compound & space group & case & method & remark & result & observed \\
\hline
Au & #229 & Nb_Au center, 1 in 32 & r2SCAN+D3(BJ)-ATM & - & substitution energy E_sub 0.17 eV & - \\
CdHg₅S₆ & #1 & v_Hg (q = 0) center (site 3 of 3), 24-atom cell & PBEsol+D3(BJ) & - & cell spin magnetic moment 0.000 μB; largest on-site spin moment 0.000 μB & - \\
InGa₂AlSb₄ & #115 & v_Ga (q = 0) center, 32-atom cell, from the pure elements & r2SCAN & - & defect formation energy 2.49 eV & - \\
Co₇Ni₂ & #162 & v_Co (q = 0) center (next to 6 Co and 6 Ni), 27-atom cell & r2SCAN & - & N(E) within ~0.4 eV of EF 0.988 states/eV per atom; spin polarization near the Fermi level -69.48 %; cell spin magnetic moment 41.2 μB; largest on-site spin moment 2.003 μB & - \\
Sr2P & Fd-3m & (001) surface, 12.5 Å film & MS-B86bl & - & electron work function 2.51 eV & - \\
SnS₂ & #227 & - & r2SCAN & - & length of lattice vector a 10.43 Å; ρ_calc 4.280 g/cm^3; average nearest-neighbor distance 2.577 Å; mean bond length at the S site for 3-fold coordination 2.577 Å & SnS2 (berndtite, P-3m1): density 4.5 g/cm³ (synthetic) \\
BaLaPt₈B₂ & #191 & v_Pt (q = 0) center (6-fold site), 36-atom cell, from the pure elements & HSE06 & doubtful: it includes the strain energy of another functional's geometry & defect formation energy 0.69 eV & - \\
KNaMg₂P₂ & #99 & v_P (q = 0) center (site 1 of 2), 24-atom cell & HSE06 & - & computed gap between the highest occupied and lowest unoccupied levels 0.000 eV & - \\
Ba2TiSnO6 & Fm-3m & - & HSE06 & - & computed bandgap 4.58 eV & - \\
CaAuAl & #129 & (100) facet, 15.0 Å film & MS-B86bl & doubtful: it includes the strain energy of another functional's geometry & surface energy γ 0.95 J m⁻² & - \\
TiMo₆Al & #200 & - & BEEF-vdW & - & N(E) within ~0.4 eV of EF 0.692 states/eV per atom & - \\
Au₆AgIn₃ & #11 & Au_In (q = 0) center (next to 1 Ag and 8 Au), 40-atom cell, from the pure elements & SevenNet-0 (machine-learned potential) & - & defect formation energy 0.66 eV & - \\
half-Heusler HfIrAs & F-43m & - & LDA & - & atomic volume 18.2 Å3/atom & - \\
TaCu₅ & #123 & (110) facet, 3.8 Å film & PBEsol & - & N(E) within ~0.2 eV of EF 0.732 states/eV per atom & - \\
AsP & - & nanosheet & vdW-DF3-opt2 & doubtful & E_vac − E_VBM 6.32 eV & - \\
CaInBr3 & Cmcm & (010) surface, 13.8 Å film & PBEsol & - & EA 2.96 eV & - \\